transition-state theory on rev-vdW-DF2//r2SCAN+rVV10 run on amorphous HfO2 surface with an OH density of 6.7 nm⁻², tetrakis(dimethylamido)hafnium adsorbed on a full inhibitor layer of butyltrihydroxysilane (bound by Si(nBu)(OH)3 + OH* → SiC4H11O3* + H2O; 4.2 per nm²), 1.19 nm² surface unit cell (remark: not checked against measurements; one patch of a glass that a learned potential made; the reference layer relaxed to a lower form; with estimated vibrations) finished: decadic logarithm of the molecular desorption rate constant in s⁻¹ at 150 °C = 12.5
optB88-vdW//r2SCAN+rVV10 run on SiOCH, modeled as methylated amorphous SiO2 with 2.8 Si-CH3 and 1.4 OH per nm², reaction CCTBA → Co2(CO)5(C6H10)* + CO (CCTBA = dicobalt hexacarbonyl tert-butylacetylene) at a full inhibitor layer of (dimethylamino)trimethylsilane (bound by SiMe3(NMe2) + H* → SiC3H9* + C2H7N; 0.7 per nm²), 1.45 nm² surface unit cell (remark: not checked against measurements; its electronic state is in doubt; one patch of a glass that a learned potential made; the slab may have a lower form) finished: energy of the adsorbed products relative to the separated reactants = 0.80 eV, reaction energy between isolated reactants and isolated products = 1.14 eV
RPBE//r2SCAN+rVV10 run on Cu(111) (clean surface), reaction Ru(PhEt)(Et-chd) → Ru(PhEt)* + Et-chd* (Ru(PhEt)(Et-chd) = (1-ethyl-1,4-cyclohexadiene)(ethylbenzene)ruthenium), 1.48 nm² surface unit cell (remark: not checked against measurements) finished: energy of the adsorbed products relative to the separated reactants = 0.83 eV
optB88-vdW//r2SCAN+rVV10 run on bare (100) face of TiN, reaction Rh(acac)3 → Rh(acac)2* + acac* (Rh(acac)3 = tris(acetylacetonato)rhodium), 1.78 nm² surface unit cell (remark: not checked against measurements) finished: energy of the adsorbed products relative to the separated reactants = -3.69 eV
r2SCAN+rVV10 run on W(110) (clean surface), reaction [C8H17S]* + HfCp(NMe2)3 → NMe2* + [C8H17S]Hf(C5H5)(NMe2)2 (HfCp(NMe2)3 = (cyclopentadienyl)tris(dimethylamido)hafnium) at a full inhibitor layer of 1-octanethiol (bound by OctSH → C8H17S* + ½ H2; 6.1 per nm²), 1.48 nm² surface unit cell (remark: not checked against measurements; an inhibitor lifts off the surface, over an unknown barrier; from a constrained structure, not a true saddle) finished: ETS − E(separated reactants) = 9.69 eV, ΔE‡ (from the adsorbed state) = 10.20 eV
transition-state theory on r2SCAN+rVV10 run on (0001) face of ruthenium with atomic oxygen adsorbed in one of every four hcp hollows (2×2 periodicity), reaction MoCl5 → MoCl4* + Cl* at a full inhibitor layer of aniline (bound by aniline → C6H6N* + ½ H2; 4.0 per nm²), cell footprint 1.76 nm², gas pressure set to 10 Pa (remark: not checked against measurements; each molecule is taken to wait as the bound ion; from a constrained structure, not a true saddle; the adsorbed precursor is ionized, so this holds only at about one per cell; the top may be a constrained point on the way into the layer; with estimated vibrations) finished: Arrhenius Ea of the reaction from the adsorbed state at 400 °C = 0.68 eV, lg(A/s⁻¹) for the forward reaction of the adsorbed reactant, T = 400 °C = 12.0, base-10 logarithm of the unimolecular rate constant from the adsorbed state in s⁻¹ at 400 °C = 6.9, log10 of the site-normalized forward reaction rate in s⁻¹ at 400 °C, treating the reaction as irreversible = 4.1
transition-state theory on r2SCAN+rVV10 run on β-Si3N4(0001) with 6.0 OH and 6.0 NH per nm², carrying the product of O-H* + RuCp2 → O-Ru(C5H5)* + CpH, H2 adsorbed, 1.50 nm² cell, gas at 10 Pa (remark: not checked against measurements; the slab has a lower form) finished: log10 of the equilibrium fractional coverage of the molecular (non-dissociated) precursor state at 250 °C, ignoring its reactions = -5.5
rev-vdW-DF2//r2SCAN+rVV10 run on OH-terminated wz-CoO(0001), 5.7 bridge-bonded OH per nm², a model for cobalt's native oxide, reaction C4H9S* + H2 → BuSH + H* at a full inhibitor layer of butanethiol (bound by BuSH + OH* → C4H9S* + H2O; 5.7 per nm²), 1.40 nm² surface unit cell (remark: r2SCAN+rVV10 missed its lab check on layers' densities and losses; a higher saddle may lie on the way; an unconfirmed saddle; the reference surface relaxed to a lower form; the surface rearranged as it relaxed; this method nearly closes the oxide's gap) finished: ETS − E(separated reactants) = 1.00 eV